Simulation summary

La4SbAs2Te (P2/m), neutral Te vacancy (VTe), 32-atom cell
functional: r2SCAN meta-GGA
density of states within about 0.4 eV of the Fermi level: 0.414 states/eV per atom

Ge2MnSe4 (R-3m), Ti substituting for Mn (TiMn), 1 in 4
functional: r2SCAN+rVV10
density of states within about 0.4 eV of the Fermi level: 0.327 states/eV per atom
spin polarisation near the Fermi level: 43.88 %
net spin moment of the cell: 10.99 μB
largest spin moment on one atom: 3.960 μB

PdGeTe (P213), neutral Ge on the Pd site (GePd), 24-atom cell
functional: OFR2
density of states within about 0.4 eV of the Fermi level: 0.351 states/eV per atom

B2 RhAl (Pm-3m), Ru substituting for Al, 6.25% Ru
functional: r2SCAN meta-GGA
density of states within about 0.4 eV of the Fermi level: 0.365 states/eV per atom
spin polarisation near the Fermi level: -16.88 %